Computed values

1. InAs (F-43m) with Sn on 6.25% of the In sites (1.1×10²¹ cm⁻³), periodic array of neutral dopants, at the undoped r2SCAN+rVV10 lattice, site symmetry -43m: r2SCAN (remark: not checked against measurements) average bond length around Sn 2.663 Å, deviation of the tin position from the ideal site 0.00 Å, mean NN distance dNN of the replaced atom (undoped host) 2.634 Å
2. bare tungsten(110), trimethylaluminium adsorbed on a full inhibitor layer of acetic acid (bound by AcOH → C2H3O2* + ½ H2; 7.4 per nm²), 1.48 nm² cell: transition-state theory on optB88-vdW//r²SCAN+rVV10 (remark: not checked against measurements; with estimated vibrations) kB T² d ln k_des/dT for molecular desorption at 250 °C 1.25 eV, log10(k_des/s⁻¹) for molecular desorption at 150 °C 4.3, log10(k_des/s⁻¹) for molecular desorption at 250 °C 7.2, log10(k_des/s⁻¹) for molecular desorption at 350 °C 9.1
3. bare Ru(0001), (benzene)(1,3-cyclohexadiene)ruthenium adsorbed on a full inhibitor layer of bis(dimethylamino)dimethylsilane (bound by SiMe2(NMe2)2 → SiC6H17N2* + ½ H2; 1.9 per nm²), less one molecule per cell,, 1.57 nm² cell: r²SCAN+rVV10 (remark: not checked against measurements) energy change on adsorption of the intact molecule (negative if bound) -2.06 eV
4. gaseous TiF2(NH3), name: amminedifluorotitanium: ωB97M-V//ωB97X-D3(BJ) (remark: spin-contaminated) ΔE for anion relaxation from the neutral equilibrium structure -0.04 eV
5. gaseous GeFI2, name: fluorodiiodogermyl radical: binary-encounter-Bethe (BEB) theory on Hartree-Fock orbitals with an ωB97M-V threshold (remark: not checked against measurements) electron-impact total ionization cross section (TICS) at 70 eV 13.5 Å², electron-impact total ionization cross section (TICS) at 100 eV 12.6 Å², electron-impact total ionization cross section (TICS) at 200 eV 9.44 Å², electron-impact total ionization cross section (TICS) at 500 eV 5.34 Å², electron-impact total ionization cross section (TICS) at 1000 eV 3.19 Å²
6. the 180° domain wall on (010) in polar orthorhombic (Pca21) HfO2, with the tetragonal pattern kept and the polar layers in register, strained across the polar axis by +3% along a and 0% along b: LDA on r²SCAN+rVV10 geometries (remark: not checked against measurements; the step's two ends differ) barrier for the whole wall to move one step, with oxygen staying in its cation tetrahedron 112.2 mJ/m²
7. silicon (Si), B-vacancy complex (B_Si–Vac_Si), net spin 1 μB at charge 0 and 2 μB at charge -1: DD-r²SCAN (remark: the spin is unsure; the carrier changes its orbital on the way; from an extrapolated curve; such barriers missed their lab check, and real ones can be far lower) classical barrier to electron trapping by the defect in charge state 0, from configuration-coordinate curves 0.07 eV
8. AlH(CH3)Cl* dissociation to AlHCl* + CH3* on RuAl(100)-Al: harmonic transition-state theory on RPBE//rev-vdW-DF2 log10 k_fwd (s⁻¹) at 200 °C 0.5, log10 k_fwd (s⁻¹) at 300 °C 2.7, log10 k_fwd (s⁻¹) at 400 °C 4.2, 300 °C reverse rate constant per site at unit coverages, log10(k/s⁻¹) 6.1, log10 γ at 300 °C, γ = reaction probability per gas-surface collision -1.9
9. non-crystalline InGaZnO4 formed by cooling at 3 kelvin per picosecond, O atom (bonded to 2 Ga and 1 Zn at 1.82 to 2.00 Å), defect-free, quenched sample 7: LAK on r²SCAN geometries (remark: such values missed their lab check; a learned potential made the glass) oxygen-17 quadrupolar coupling C_Q 4.29 MHz
10. O vacancy near the amorphous HfO2/amorphous InGaZnO4 interface, 0.7 Å into the amorphous HfO2 from interface 2, total charge 0, reaction: the O vacancy + H2 → 2 H on its cations: HISS (remark: one path at one site in one model; not checked against measurements) energy at the top of the minimum-energy path relative to the unreacted neutral site and isolated H2 1.27 eV, energy change from the isolated neutral site and gaseous H2 to the final state -0.36 eV
11. amorphous Al2SiO5, reaction Si-O + HF → Si-F + H-O of one molecule with one Si-O bond, at one 1.63 Å bond picked as typical, with the attacked Si bonded to 4 O, and the leaving O to 2 Si at an angle of 170° to the bond: PBE0-D3(BJ) on r²SCAN+rVV10 geometries (remark: barely checked against measurements; a learned potential made the glass; other bonds change too; probably about 0.2 eV too low, to judge by coupled cluster on molecules; the search is unsure in glasses with a metal; the highest of 2 saddles) energy of the transition state with respect to the separated reactants (free molecule and glass) 1.03 eV
12. gas-phase dissociative ionization e⁻ + Al(tBu)2 → Al(tBu) + tBu⁺ + 2 e⁻: r²SCAN-D4//ωB97X-D3(BJ) (remark: not checked against measurements) thermodynamic energy threshold E_thr at 0 K 8.15 eV
13. O-vacancy defect in a sandwich of Pt(111), amorphous HfO2 and Pt(111), 2.1 Å from the electrode's outer plane at interface 2, at a site bonded to 2 Hf + 1 Pt, 9.9×10¹³ per cm²: HSE06 (remark: one site in one model; run without spin; not checked against measurements) defect formation energy for electrons exchanged with the electrode Fermi level, with respect to O2 molecules 1.50 eV, scavenging energy for moving this site's O to an interstitial site inside the electrode (negative = favourable) 2.46 eV, ΔE for O transfer from this site to the nearest interface (negative = exothermic) 0.31 eV
14. dried a-SiO2 slab with a free OH coverage of 1.4 nm⁻² and strained Si exposed at the surface, F atom (in FN; bonded to N; accepting an H bond from O) of reacted NF3 (split into FNO (with O from the slab, with no bond to the surface) and 2 × F (on Si)), coverage 0.69 per nm²: r²SCAN+rVV10 (remark: one small patch, and a learned potential made the glass; the surface is metastable, as it has a lower form; other products may be lower) length of the F–N bond 1.64 Å, r(H···A) as hydrogen-bond acceptor from O–H 1.86 Å, perpendicular height above the outermost heavy atom of the adsorbate-free substrate -1.0 Å
15. gaseous AlH2Br, name: bromodihydridoaluminium: B2GP-PLYP-D3(BJ)//ωB97X-D3(BJ) (remark: not checked against measurements) vertical electron affinity EA_v 0.09 eV, electron affinity (adiabatic) 0.66 eV, vertical detachment energy (VDE) of the anion 1.56 eV
16. pristine (110) surface of NiAl, reaction RuCp2 → C10H9Ru* + H* (by C-H scission; RuCp2 = bis(cyclopentadienyl)ruthenium), 0.92 nm² cell, gas at 10 Pa: transition-state theory on rev-vdW-DF2//r²SCAN+rVV10 (remark: this method missed its lab check on sticking probabilities) Arrhenius activation energy of the reaction from the adsorbed state at 250 °C 0.74 eV, log10 of the first-order rate constant for reaction of the adsorbed species, in s⁻¹, at 250 °C 5.5, lg(k_rev/s⁻¹), T = 250 °C 6.7, log10 of the reactive sticking coefficient at 250 °C -5.9
17. free-standing 1T-HfS2 monolayer with an Ti interstitial inside the layer: dielectric-dependent range-separated hybrid r²SCAN (remark: a further charge may be stable) preferred charge state when the Fermi level lies at the middle of the band gap 2 e, highest stable charge state 2 e, most negative stable charge state 0.00 e
18. titanium nitride (TiN) (space group No. 225), Ru diffusion via vacancies, on Ti's site, paired with a vacancy of Ti: PBEsol on r²SCAN geometries (remark: not checked against measurements) solute–vacancy binding energy (positive = attractive) 0.30 eV
19. the aqueous equilibrium [Zr(HPO4)(OH)2(H2O)3] ⇌ [Zr(HPO4)(OH)3(H2O)2]⁻ + H⁺, ligand, in any protonation state: phosphate: ωB97M-V/SMD//B3LYP-D4 with no outer waters and a literature proton hydration energy (remark: this method missed its lab check; the method's mean absolute error on like measurements is 4.1 log units) −log Ka at 25 °C 2.2, ΔrG⦵(25 °C) 12.4 kJ mol⁻¹
20. antipolar orthorhombic Pbca ZrO2 with a silicon cation fraction of 6.25%, stress-free, one quasi-random Zr30Si2O64 cell: r²SCAN+rVV10 average Bader charge per Si atom 3.27 e, average Bader charge per Zr atom 2.69 e, average Bader charge per O atom -1.36 e
21. N_O in amorphous In-Ga-Zn-O (In:Ga:Zn = 10:1:1), charge -1, as a nitride ion, with N bonded to Zn at 1.93 Å, Ga at 1.98 Å, In at 2.11 Å, In at 2.16 Å: r2SCAN (remark: a learned potential made the glass) harmonic wavenumber of the highest localised defect vibration (host immobilised) 682 1/cm, net atomic charge of that N from Bader analysis -1.52 e
22. baddeleyite (zirconium dioxide), O vacancy defect (Vac_O), charge -1, spin 1/2, on the O site with 4 Zr at a mean 2.21 Å, about C1 symmetry: PBEsol on HSE06 geometries net spin magnetization summed over all O sites 0.28 electrons, net spin magnetization summed over all Zr sites 0.72 electrons
23. Li2RhAl (space group No. 216): RPBE + Boltzmann transport (remark: the same calculation in r2SCAN missed its lab check) phonon-limited electron mean free path at 295 K, calculated as ρλ divided by the phonon-limited resistivity 13.1 nm, current-weighted mean electron scattering length λ_mfp at 295 K 13.6 nm
24. the gas-phase dissociative electron attachment e⁻ + GeOF2 → GeF2 + O⁻: ωB97M-V//ωB97X-D3(BJ) (remark: not checked against measurements; unsure, as CCSD(T) disagrees) thermodynamic energy threshold E_thr at 0 K 1.26 eV